Simulation summary

Within r2SCAN, Bi2ScAlO6 in R-3, No. 148 is found to have a density of 7.969 g/cm³, a mean distance to the nearest neighbour of 2.030 Å, a lattice constant a of 5.645 Å, a lattice constant c of 13.27 Å and a mean distance from the Bi site to its 3 nearest neighbours of 2.367 Å.
RhPt2Zn3 in P4/mmm, No. 123 was studied in r2SCAN, where its density equals 13.83 g/cm³, its mean distance to the nearest neighbour equals 2.601 Å, its lattice constant a equals 3.030 Å, its lattice constant c equals 9.016 Å and its mean distance from the Pt site to its 14 nearest neighbours equals 2.804 Å.
Within PBEsol, LiZr3 in Cmcm, No. 63 is found to have a density of 5.556 g/cm³, a mean distance to the nearest neighbour of 3.019 Å, a lattice constant a of 6.461 Å, a lattice constant b of 10.44 Å, a lattice constant c of 4.976 Å and a mean distance from the Li site to its 12 nearest neighbours of 3.112 Å.
Within PBEsol, KAsTe2 in R3m, No. 160 is found to have a density of 4.881 g/cm³, a mean distance to the nearest neighbour of 3.046 Å, a lattice constant a of 4.212 Å, a lattice constant c of 24.53 Å and a mean distance from the K site to its 6 nearest neighbours of 3.498 Å.
IrPt in P4/nmm, No. 129 was studied in PBEsol, where its density equals 22.08 g/cm³, its mean distance to the nearest neighbour equals 2.688 Å, its lattice constant a equals 2.732 Å, its lattice constant c equals 7.801 Å and its mean distance from the Ir site to its 12 nearest neighbours equals 2.711 Å.
NiGeSb in R-3m was studied in r2SCAN, where its density equals 7.066 g/cm³, its mean distance to the nearest neighbour equals 2.460 Å, its lattice constant a equals 3.957 Å, its lattice constant c equals 26.32 Å and its mean distance from the Ge site to its 10 nearest neighbours equals 2.721 Å.
Within HSE06, Rb2AuBr in Cmcm, No. 63 is found to have a density of 4.562 g/cm³, a mean distance to the nearest neighbour of 3.328 Å, a lattice constant a of 4.888 Å, a lattice constant b of 26.90 Å, a lattice constant c of 4.958 Å and a mean distance from the Br site to its 6 nearest neighbours of 3.469 Å.
NaAg4Br5 in I4/mmm, No. 139 was studied in r2SCAN, where its density equals 5.783 g/cm³, its mean distance to the nearest neighbour equals 2.884 Å, its lattice constant a equals 4.109 Å, its lattice constant c equals 29.04 Å and its mean distance from the Br site to its 6 nearest neighbours equals 2.905 Å.
Within r2SCAN, Zn2SnSiBiAs3 in P1 is found to have a density of 5.817 g/cm³, a mean distance to the nearest neighbour of 2.469 Å, a lattice constant a of 5.874 Å, a lattice constant b of 5.915 Å, a lattice constant c of 7.149 Å and a mean distance from the Bi site to its 4 nearest neighbours of 2.719 Å.
Within r2SCAN, Sr2PtZn in P4/mmm, No. 123 is found to have a density of 6.778 g/cm³, a mean distance to the nearest neighbour of 3.225 Å, a lattice constant a of 3.782 Å, a lattice constant c of 7.463 Å and a shortest distance from Pt to another atom of 3.188 Å.
CuMn2InTe4 in I-42m, No. 121 was studied in HSE06, where its density equals 5.266 g/cm³, its mean distance to the nearest neighbour equals 2.681 Å, its lattice constant a equals 6.303 Å, its lattice constant c equals 12.68 Å and its mean distance from the Te site to its 4 nearest neighbours equals 2.736 Å.
Within r2SCAN, Sc2NiBi in Amm2 is found to have a density of 7.040 g/cm³, a mean distance to the nearest neighbour of 2.654 Å, a lattice constant a of 3.999 Å, a lattice constant b of 3.942 Å, a lattice constant c of 10.70 Å and a mean distance from the Bi site to its 9 nearest neighbours of 2.939 Å.